Computed values

1. cubic Pt3Al: vdW-DF2 lowest optical phonon at the zone centre (negative if imaginary) 70.74 cm⁻¹